Computed values

Task: estimate the GGA-PBE result for TiCrCo4 (No. 216).
Answer: atomic volume 12.2 A^3/atom

Q: What does GGA-PBE give for Zr2Ti3N5 (No. 166) ((0001) biaxial strain, ε = +0.5%)?
A: The atomic volume is 10.7 A^3/atom.

Task: estimate the GGA-PBEsol result for LaPIn2O6 (No. 164).
Answer: atomic volume 14.1 A^3/atom

Task: estimate the PET-OMat-S (machine-learned potential) result for Mg6Zn2CN (No. 123) ((100) biaxial strain, ε = +1.6%).
Answer: atomic volume 16.8 A^3/atom